Within r²SCAN ΔSCF on r²SCAN+rVV10 geometries, a surface Co atom (bonded to 9 Co, and to Cl of the adsorbate; 0.1 Å above the adsorbate-free surface's top heavy atom; one of 4 alike) beside intact adsorbed ZrCl4 on bare Co(0001) slab (coverage 1.19 × 10¹⁴ cm⁻²) (remark: its lab check passed, but had no case like this; its calibration, in a metal, may not carry over; about the mean of a spin-split line) is found to have a core-level Co 2p3/2 binding energy (from the Fermi level, calibrated to one measured line) of 778.24 eV.

Within PBEsol ΔSCF on r²SCAN+rVV10 geometries, a surface Co atom (bonded to 7 Si, and to Al of the adsorbate; 0.6 Å below the adsorbate-free surface's top heavy atom) beside intact adsorbed Al(NMe2)3 on CoSi₂(111) (bare, Si-Co-Si termination) (coverage 0.91 × 10¹⁴ cm⁻²) (remark: its lab check passed, but had no case like this; its calibration, in a metal, may not carry over) is found to have a core-level Co 2p3/2 binding energy (from the Fermi level, calibrated to one measured line) of 778.61 eV.